First-principles data

BaCuInSi2 [I-4m2, no. 119], using the BaCuAlSi2 cell parameters | r2SCAN (remark: without LO-TO splitting) | highest Γ-point phonon frequency: 424 cm^-1
La6ZnGaIn4 [I4/mmm, no. 139] | r²SCAN+D3(BJ)+SOC | near-Fermi-level density of states (DOS, window half-width ≈ 0.4 eV): 0.663 states/eV per atom